Calculated properties

At the r²SCAN+U+V level, KPdCrF6 (F-43m) (element: Pd) shows a mean U by linear response in r2SCAN of 5.07 eV and a mean V to the ligands by linear response in r2SCAN of 1.46 eV.